DFT results

[DD-r2SCAN] wurtzite zinc(II) oxide [P63mc, #186], Pb replacing Zn, net spin 0 μB at charge +2 and 1 μB at charge +1 (remark: such values missed their lab check): photoluminescence linewidth at 0 K for recombination of a conduction-band electron with the defect in charge state +2 = 0.48 eV
[HISS] hexagonal gallium(III) nitride, Fe replacing Ga paired with Zn replacing Ga, net spin 4 μB at charge 0 and 5 μB at charge -1, in a metastable form at charge 0 (remark: such values missed their lab check): photoluminescence linewidth at 0 K for recombination of a conduction-band electron with the defect in charge state 0 = 0.43 eV